Computed values

otherwise H-covered Ge(001)-2×1, strained by −3.0% in its plane, reaction Cl* + H* → HCl(g) (recombinative desorption) with one atom from each of two neighbouring top atoms that aren't dimerised (GeH-Cl and GeH-H), 2.41 nm² cell
functional: transition-state theory on HSE06-D3(BJ)//r2SCAN+rVV10
remark: r2SCAN+rVV10 missed its lab check on barriers; a lower path may exist
lg(k/s⁻¹) at 300 °C: -3.4
lg(k/s⁻¹) at 400 °C: -0.9
lg(k/s⁻¹) at 500 °C: 0.9

otherwise H-covered Si(001)-2×1, reaction SiH3* + H* → SiH2* + H2(g) (elimination from an adsorbed fragment; the group's H leaves with the other site's H, and its Si atom bonds to that site) at neighbouring atoms of two dimers in one row (Ge-SiH3 and Ge-H), 2.36 nm² cell
functional: transition-state theory on r2SCAN+rVV10
remark: not checked against measurements
lg(k/s⁻¹) at 400 °C: -3.1
lg(k/s⁻¹) at 600 °C: 1.1
lg(k/s⁻¹) at 800 °C: 3.7
lg(k/s⁻¹) at 1000 °C: 5.5

α-cristobalite SiO2(101) with 4.9 single silanols per nm², reaction O-Hf(NEtMe)3* → O-Hf(NEtMe)(NMeCHMe)* + HNEtMe (hydrogen transfer between ligands; following O-H* + Hf(NEtMe)4 → O-Hf(NEtMe)3* + HNEtMe; the grafted Hf is bonded to one O and one OH of the surface), 1.63 nm² cell
functional: transition-state theory on RPBE//r2SCAN+rVV10
remark: not checked against measurements; the products lie above the transition state
lg(k/s⁻¹) at 100 °C: -5.9
lg(k/s⁻¹) at 200 °C: -1.9
lg(k/s⁻¹) at 300 °C: 0.7
lg(k/s⁻¹) at 400 °C: 2.6

H-terminated Si(001)-(2×1) under +1.5% biaxial strain, reaction GeH4(g) + H* → GeH3* + H2(g) (exchange with a surface group; the molecule's Ge atom gives one of its own H atoms to the leaving group, and takes the surface's) at a surface Si atom, slab model with a 2.44 nm² lateral cell
functional: transition-state theory on HSE06-D3(BJ)//r2SCAN+rVV10
remark: not checked against measurements; a lower path may exist
log10(k/s⁻¹) from the adsorbed state at 800 °C: 3.7